DFT results

Crystal, Symmetry, System, Theory, Remark, WF [eV]
K2AgVSe4, Fddd, "(100) surface, 7.3 Å film", DFT-LDA, doubtful, 4.1
YbCuSb₂, -, "(100) thin film, about 13 Å thick, with Y for the outermost Yb", HSE, -, 4.1